Simulation summary

hexagonal Li3P (space group P63/mmc)
functional: PBE
conduction-band effective mass: 0.29 m_e

cubic perovskite BRh3Sc
functional: PBEsol
λ_ep: 0.287
conduction-electron mean free path at 300 K: 5.585 nm

C2VW (space group Pmm2)
functional: PBEsol
formation enthalpy: -0.17 eV/atom

KCaF3 (space group Pm-3m)
functional: PBEsol
wavenumber of the lowest-lying optical phonon at the Brillouin zone centre (negative if imaginary): -38.14 1/cm

ordered RbI0.75Br0.25 (space group Pm-3m)
functional: PET-OMAD-S (machine-learned potential)
VRH shear modulus G: 5.23 GPa
modulus of elasticity (Hill average): 13.45 GPa
maximum phonon frequency at Γ (simulation cell): 81.70 1/cm
ΔH_mix relative to RbI (Fm-3m) and RbBr (Fm-3m): 10.50 meV per atom
isotropic Poisson ratio (VRH): 0.285
longitudinal acoustic velocity (polycrystalline average): 2.207 km/s

MgTe (space group Cmc21)
functional: PBEsol
bulk modulus K: 36 GPa

cubic perovskite BaRuO3 (space group Pm-3m)
functional: r2SCAN
remark: doubtful
electronic DOS in a window of about ±0.2 eV centered on the Fermi energy: 0.251 states/eV per atom
maximum spin magnetic moment on a single atom: 1.648 μB

B8NP7 (space group P3m1)
functional: LDA
theoretical energy gap: 0.75 eV